Calculated properties

La5Sb4S (space group #71) by r2SCAN+rVV10 => ΔEf -1.7 eV/atom
C8H8HgN4S2 (space group #43) by r2SCAN+rVV10 => shortest C–H distance 1.08 angstrom, shortest C–N distance 1.17 angstrom, shortest C–S distance 1.66 angstrom, shortest Hg–S distance 2.44 angstrom
Cu3(SeO3)2Cl2 (space group P-1) by r2SCAN shifted to the HSE06 gap => photon energy hν at the 1 per micron onset of direct absorption 3.27 eV, calculated absorption onset energy minus bandgap 0.14 eV, photon energy hν at the 10 per micron onset of direct absorption 3.41 eV, direct-transition absorption coefficient α(589 nm) 0.00 per μm, ideal solar cell efficiency for a 0.5 μm thick absorber with direct absorption only 2.5 %
Ca4CuGa (space group #97) by r2SCAN => worst-axis ρ0λ 20.4 ×10⁻¹⁶ Ω m²
La6NiAs2 (space group #189) by r2SCAN+rVV10 => DOS at the Fermi level 0.95 per eV per atom
Ta5Pt3 (space group #65) by r2SCAN => interband contribution to ε2 at 0.5 eV 97, interband contribution to ε2 at 0.75 eV 88, interband contribution to ε2 at 1 eV 65, interband contribution to ε2 at 1.25 eV 45, interband contribution to ε2 at 1.5 eV 35, interband contribution to ε2 at 2 eV 23
Cu2InAlSe4 (space group #121) by r2SCAN => EFG Vzz (Se) -13.7 ×10²¹ V/m², asymmetry parameter η of the Se EFG tensor 0.89
Ca2LaBiO6 (space group #14) by r2SCAN => ΔEf -2.6 eV/atom
Hf3CP (space group #63) by r2SCAN => ΔEf -1.1 eV/atom
EuBS3O12 (space group #15) by r2SCAN => ΔEf -1.9 eV/atom
CoPdZn2 (space group #123) by r2SCAN => real part of the dielectric function at 633 nm -4.5, dielectric loss factor ε″ at 633 nm wavelength 14
Ag4Au3Zn4 (space group #44) by r2SCAN => N(EF) with SOC 0.24 per eV per atom